First-principles data

transition-state theory on optB88-vdW//r²SCAN+rVV10 (no better than guessing on published processes) gives the initial uptake of tricarbonyl(1,3-cyclohexadiene)ruthenium after the inhibitor acetic acid (100 Pa; a layer with a one-molecule gap in each cell wherever it stays) on bare TiN(100) versus amorphous SiO2 with 4.1 OH per nm² (precursor at 10 Pa) (remark: r2SCAN+rVV10 missed its lab check on sticking probabilities; first steps on ideal surfaces, not a film's selectivity; one patch of a glass that a learned potential made; the limits are for a further step that takes 1 s or no time; the slab has a lower form; this approach missed its lab check on selectivity; uptake on TiN(100) is rough) a lower bound on log₁₀(r_TiN(100)/r_SiO₂) at 150 °C of -1.9 and an upper bound of the log10 uptake-rate ratio of TiN(100) to SiO₂ at 150 °C of 12.3.